First-principles data

RPBE on r2SCAN geometries predicts that Sc on Si's site in WSi2 (I4/mmm) (remark: not checked against measurements; may not be converged with the cell's size) has a solution energy (against bulk Sc and bulk Si) of 1.24 eV.
RPBE on rescaled r2SCAN geometries gives Cl trapped at a vacancy of Ti in TiC (No. 225) (remark: not checked against measurements; the lowest interstitial has a host atom off its site, which may take a high barrier to reach; the lone vacancy reconstructs, with host C displaced off the lattice sites) a log10 of the vacancies per host atom needed to trap half of the Cl (100 °C) of -48.1, a log10 of the vacancies per host atom needed to trap half of the Cl (400 °C) of -26.2 and a log10 of the vacancies per host atom needed to trap half of the Cl (800 °C) of -16.0.
RPBE//rev-vdW-DF2 predicts that the reaction 1/2 W(s) + SiH4(g) → 1/2 WSi2(s) + 2 H2(g) (remark: not checked against measurements) has an electronic reaction energy of -0.46 eV, a reaction free energy with each gas at 1 bar (200 °C) of -0.96 eV, a reaction free energy with each gas at 1 bar (300 °C) of -1.05 eV and a reaction free energy with each gas at 1 bar (400 °C) of -1.15 eV.
ωB97M-V/SMD//B3LYP-D4 gives the first transition state in the aqueous cleavage of the Si-O bond of Si(OH)2-O in the ring Si(OH)2O(SiH2O)2 (a cluster model of strained SiO2) by OH⁻ with N(CH3)4⁺ (3 further explicit waters, etchant at 1 mol/L, its parts already together, associative path; at this point: Si-O forms and 2 H transfers) a Si-O Wiberg bond order (bond to the leaving group) of 0.64, an intrinsic atomic orbital charge on the central Si of 1.86 e, an intrinsic atomic orbital charge on the leaving O of -1.01 e and a Si-O Wiberg bond order (forming bond) of 0.30.
DFT-r2SCAN gives an O atom (bonded to 2 In and 2 Zn; 3.51 Å from the defect) at an O vacancy (charge 0; the missing O was bonded to 1 In, 1 Ga and 1 Zn; nearest metals Zn at 1.5 Å, In at 1.6 Å, Ga at 2.6 Å, Ga at 3.3 Å and In at 3.7 Å) in amorphous InGaZnO₄ generated with a cooling rate of 3 K/ps (remark: not checked against measurements; a learned potential made the glass; with the core hole its sign may differ) an initial-state O 1s binding-energy shift (relative to its element's mean in the defect-free film) of 0.08 eV and an initial-state O 1s binding-energy shift (relative to the same atom without the defect) of -0.19 eV.
r2SCAN+rVV10 predicts that the reaction Si-C + H2S → Si-SH + H-C of one molecule with one Si-C bond in silicon oxycarbide (amorphous, 9 at% C, 0 at% H, model formula Si₄₂C₁₀O₆₄) (at one 2.05 Å bond picked for a low transition state, with the attacked Si bonded to 2 O and 2 C, and the leaving C to 4 Si at angles of 100°, 101° and 113° to the bond, with the molecule beside it, before it reacts) (remark: the glass is a bond-switching model) has a distance from the attacked Si to the leaving C of 2.05 Å, a distance from the attacked Si to the molecule's S of 4.38 Å, a distance from the molecule's S to the transferred H of 1.34 Å and a distance from the leaving C to the transferred H of 5.59 Å.
r2SCAN on PBEsol geometries gives Ni₃₆Al₂₄N₄₀ in the amorphous state (melt-quenched, aligned starting moments) (remark: some light atoms bonded to each other; its elements have begun to separate, so it may depend on the cell's size; not fully relaxed; this functional tends to overestimate metals' moments; a learned potential made the glass) a density of states at the Fermi level of 0.33 states/(eV atom).
PBEsol on HSE06 geometries predicts that Ti on Al's site next to Y on Al's site in wurtzite AlN (P63mc) (charge 0, spin 1/2, about Cs symmetry, nucleus: Al with 4 N at 1.87 to 1.91 Å, 2.95 Å from the atom with the most spin, mean of 2 alike) has a quadrupole coupling eQVzz/h of ²⁷Al of -2.79 MHz and a net spin on the atom (in its Voronoi cell) of 0.006 electrons.
LAK on r2SCAN geometries gives an O atom (bonded to 1 In and 2 Ga at 1.85 to 2.12 Å) in amorphous In-Ga-Zn-O (In:Ga:Zn = 5:1:3) (defect-free quenched configuration #5) (remark: such values missed their lab check; a learned potential made the glass) a quadrupole coupling C_Q of ¹⁷O of 4.96 MHz.
r2SCAN+rVV10 gives the etch step (*O)SiF3 + *Si-F → *O-*Si + SiF4(g) (SiF4 leaving, with a neighbour's F; once the site has reacted with 2 HF) on amorphous SiO₂ with a surface F coverage of 4.1 nm⁻² (Si site, reactant r(Si-F) = 1.56, 1.57, 1.57 Å and r(Si-O) = 1.60 Å, rupture of the 1.60 Å bond, A_cell = 1.45 nm²) (remark: one patch of a glass that a learned potential made; one site of one small amorphous model; the surface is metastable, as it has a lower form) a Si-F distance at the transition state (a bond that the reaction forms) of 1.68 Å, a Si-F distance at the transition state (a bond that the reaction breaks) of 2.17 Å and a Si-O distance at the transition state (a bond that the reaction breaks) of 1.87 Å.
r2SCAN+rVV10 predicts that a surface O atom (bonded to H and Zn, and to Al of the adsorbate; donating an H bond to O; 0.1 Å above the adsorbate-free surface's top heavy atom) beside the adsorbed product of the step O-H* + AlCl3 → O-AlCl2* + HCl on hydroxylated wurtzite ZnO(10-10), with 3.0 terminal OH, 3.0 bridging OH and 3.0 H2O per nm² (coverage 0.75 per nm²) (remark: the product may have lower forms) has a bond length O-H of 1.01 Å, a bond length O-Zn of 1.99 Å, a bond length O-Al (to the adsorbate) of 1.76 Å and a hydrogen-bond length from H to its acceptor (donated to O) of 1.61 Å.
r2SCAN+rVV10//rev-vdW-DF2 predicts that NH₃ adsorbed on Mo(321) with an Cl precoverage of 7.2 nm⁻² (A = 1.11 nm²) (remark: the same calculation in rev-vdW-DF2 missed its lab check on clean surfaces) has an adsorption energy (negative if bound) of -1.30 eV and a change in adsorption energy from the clean surface (positive if weaker) of 0.00 eV.
RPBE on r2SCAN+rVV10 geometries predicts that single Cs atom on freestanding 1H-WS₂ monolayer with two adjacent S vacancies in the top S layer (remark: the same calculation in r2SCAN+rVV10 missed its lab check) has a binding energy (at its deepest site, against the free atom, positive if bound) of 2.15 eV, an energy relative to the free atom (at the transition state for passing through) of 11.47 eV, an energy relative to an adatom on the pristine sheet (at its deepest site) of -1.26 eV and an energy relative to an adatom on the pristine sheet (at the transition state for passing through) of 12.36 eV.
RPBE on rescaled rev-vdW-DF2 geometries gives F migration toward the surface in the N-terminated ε-phase TaN(101̄1) slab (θ_F = 4.8 nm⁻² (4 atoms/cell), least-bound atom, IS: lowest minimum at depth 2.15–4.3 Å, FS: lowest subsurface minimum at depth ≤ 2.15 Å, rest of the adlayer still adsorbed) (remark: not checked against measurements; the saddle leads to a state with a displaced host atom) an overall barrier (without zero-point energy) of 0.94 eV.
optB88-vdW on rev-vdW-DF2 geometries predicts that an ordered monolayer of the carboxylic acid C9H18O2 (R-COOH → RCOO* + ½ H2, R = octyl) on bare Pd(111) (4.36 molecules per nm², 2 per cell) (remark: this kind of calculation missed its lab check; r2SCAN+rVV10's magnetism here may be an artefact; such changes were mostly too negative; noisy by about 0.05 eV) has a change in work function on coating of -1.15 eV.
DD-r2SCAN predicts that B on Si's site next to O on N's site in Si2N2O (Cmc21) (in its lowest form at each charge) (remark: the pair may not be bound; not checked against measurements) has a relaxation volume (charge -2, Fermi level at the valence band top) of 1.8 Å³, a relaxation volume (charge -2, Fermi level at the conduction band bottom) of -18.4 Å³, a slope of the formation energy with tensile biaxial strain in the (001) plane (charge -2, Fermi level at the valence band top) of -172 meV/% and a slope of the formation energy with tensile strain under uniaxial stress along [100] (charge -2, Fermi level at the valence band top) of -57 meV/%.
DFT-r2SCAN predicts that Re_i in amorphous Ta₃₉Al₁₄N₄₇ (initially placed in the largest voids and relaxed, averaged over sites) (remark: a learned potential made the glass) has a Bader charge of Re (at rest) of -0.26 e, a Bader volume of Re (at rest) of 18.7 Å³, a magnetic moment of Re (at rest) of 0 μB and a distance from Re to its nearest atom (at rest) of 2.03 Å.
ωB97M-V/SMD//B3LYP-D4 gives aqueous H₂O₂ + NH₃ oxidation of the Ge–H bond of GeH₃-H (3 extra explicit H2O, preassociated etchant at 1 mol/L, concerted oxidation) (remark: this method missed its lab check) an electronic energy of the reactant complex relative to the separated reactants of -17.5 kJ/mol and an electronic energy of the product complex relative to the separated reactants of -383.9 kJ/mol.
DFT-HSE06 predicts that P on Ge's site next to Sb on Ge's site in diamond-cubic Ge (Fd-3m) (net spin 0 μB at charge +2 and 1 μB at charge +1) (remark: one charge is never the lowest (negative U); the pair isn't bound at some charges; such barriers missed their lab check, and real ones can be far lower) has a classical capture barrier from the configuration-coordinate curves (hole capture at charge +1) of 0.04 eV.
DFT-HSE06 gives a complex of Hf-site W and Hf-site Ba in monoclinic HfO₂ (charge -1, spin 1/2, about C1 symmetry, nucleus: Hf with 7 O at 2.06 to 2.19 Å, 3.24 Å from the atom with the most spin) (remark: hardly checked against measurements for such a metal; the isotropic part lacks core polarization) an isotropic ¹⁷⁷Hf hyperfine coupling a of 35.7 MHz and an axial ¹⁷⁷Hf hyperfine coupling b (A∥ = a + 2b) of 1.30 MHz.
DFT-HSE06 predicts that a complex of Ga-site Zn and Ga-site Mg in hexagonal GaN (charge -1, spin 1/2, about C1 symmetry, nucleus: Zn with 4 N at 1.99 to 2.06 Å, part of the defect, 2.06 Å from the atom with the most spin) (remark: the isotropic part lacks core polarization) has an isotropic ⁶⁷Zn hyperfine coupling a of -45.2 MHz and an axial ⁶⁷Zn hyperfine coupling b (A∥ = a + 2b) of 7.24 MHz.
DFT-r2SCAN predicts that an O atom (bonded to 1 Ga and 3 Zn; 3.04 Å from the defect) at interstitial H (charge -1; as a hydroxyl; nearest metals Zn at 2.5 Å, Ga at 2.5 Å, Zn at 2.5 Å, Ga at 2.7 Å and Zn at 3.0 Å) in amorphous In-Ga-Zn-O (In:Ga:Zn = 1:3:6) (remark: such values missed their lab check; a learned potential made the glass; metals trap two of the electrons, and in HSE06 such forms are almost never as stable as charge +1; includes a lasting rearrangement of the glass) has a quadrupole coupling C_Q of ¹⁷O of -1.60 MHz and a field-gradient asymmetry η of 0.64.
LAK on r2SCAN geometries predicts that an O atom (bonded to 1 Ga and 2 Zn at 1.80 to 1.93 Å) in amorphous Ga-Zn oxide (Ga:Zn = 2:1) (defect-free, quenched sample 3) (remark: such values missed their lab check; a learned potential made the glass) has a quadrupole coupling C_Q of ¹⁷O of 5.15 MHz.
HSE06-D3(BJ)//r2SCAN+rVV10 predicts that the reaction O-H* + GaCl3 → O-GaCl2* + HCl (first ligand exchange) on hydroxylated rutile SnO₂(110) at terminal and bridging OH coverages of 4.7 and 4.7 per nm² (surface supercell of 1.29 nm²) (remark: r2SCAN+rVV10 missed its lab check on barriers; a lower path may exist; sensitive to the slab's thickness) has a transition-state energy (relative to the separated reactants) of -0.73 eV and a reverse barrier (from the adsorbed products) of 0.22 eV.
rev-vdW-DF2 gives an ordered monolayer of the amine C10H6F17N (R-NH2 → RNH2*, R = 1H,1H,2H,2H-perfluorodecyl) on bare WC(0001), ending in W (coverage 3.42 molecules nm⁻², 1 per surface cell) a number of gauche bonds in the tails of 0 per cell, a mean number of bonds to the surface of 1 per molecule and a bond length from the molecule's N to the surface's W of 2.33 Å.
HISS predicts that hydrogen interstitial (H_i) in amorphous Ga-Sn oxide with Ga:Sn = 1:1 (site-averaged) (remark: a learned potential made the glass; not checked against measurements) has a lowest single-hop barrier (charge +1, the proton moves to another O) of 0.75 eV.
ωB97X-D3(BJ) gives the gas-phase ligand exchange Cu(P(CH3)3)(acac) + SiH3N(CH3)2 → Cu(N(CH3)2)(P(CH3)3) + SiH3OC(CH3)(CHC(CH3)(O)) (acac: acetylacetonate) a Cu-O distance (reacting bond in the first reactant) of 1.99 Å, a Cu-O Mayer bond order (reacting bond in the first reactant) of 0.83, a Hirshfeld charge on the Cu in the first reactant of 0.29 e, a Si-N distance (reacting bond in the second reactant) of 1.72 Å, a Si-N Mayer bond order (reacting bond in the second reactant) of 1.11 and a Hirshfeld charge on the Si in the second reactant of 0.34 e.
DFT-HSE06 predicts that Al-site Ru in α-Al₂O₃ (No. 167) (charge 0, spin 1/2, about C3 symmetry, nucleus: Al with 6 O at 1.85 to 1.99 Å, 3.54 Å from the atom with the most spin, mean of 3 alike) has a quadrupole coupling eQVzz/h of ²⁷Al of -3.21 MHz, a field-gradient asymmetry η of 0.72, a net spin on the atom (in its Voronoi cell) of 0.001 electrons and a net p spin on the atom (in its PAW sphere) of 0.001 electrons.
RPBE//rev-vdW-DF2 predicts that the reaction Rh(CH2CHCH2)(CO)2* → Rh(CH2CHCH2)(CO)* + CO* on Al/Rh-terminated RhAl(110) precovered with 5.9 CH3 per nm² (1.01 nm² cell) (remark: the saddle has no imaginary mode on a rigid slab; the reactant is unbound in this method, so this means little) has an activation barrier from the adsorbed reactant of 0.32 eV.
r2SCAN+rVV10//rev-vdW-DF2 predicts that the reaction H2* → 2 H* on Ru(10-15) precovered with 1.2 cymene per nm² (1.69 nm² cell, cymene: p-cymene) (remark: the same calculation in rev-vdW-DF2 missed its lab check on clean surfaces' barriers; the top lies below the separated reactants or products) has a reverse activation barrier from the separately adsorbed products of 1.14 eV and an energy of the transition state relative to the gas-phase reactant of -1.03 eV.
G0W0@ωB97X-D3(BJ)//ωB97X-D3(BJ) predicts that gaseous NbCl5(thf) (name: pentachloro(tetrahydrofuran)niobium) (remark: not checked against measurements) has a binding energy of occupied level 7 (counted from the highest, with levels of like energy grouped) of 13.0 eV, a binding energy of occupied level 8 (counted from the highest, with levels of like energy grouped) of 13.0 eV, a binding energy of occupied level 9 (counted from the highest, with levels of like energy grouped) of 13.0 eV, a binding energy of occupied level 10 (counted from the highest, with levels of like energy grouped) of 13.1 eV, a binding energy of occupied level 11 (counted from the highest, with levels of like energy grouped) of 13.4 eV and a binding energy of occupied level 12 (counted from the highest, with levels of like energy grouped) of 13.4 eV.
DFT-r2SCAN predicts that H_i near the HfO₂/InAs(001) interface with In termination (6.2 Å into the InAs from interface 1, the upper cation-terminated (001) face of InAs against HfO2, bonded to 1 As at charge +1, bonded to 1 In at charge -1, Fermi level at the VBM of InAs, against H2 molecules) (remark: one site in one model; not checked against measurements) has a formation energy (charge +1) of 0.65 eV and a formation energy (charge 0) of 1.58 eV.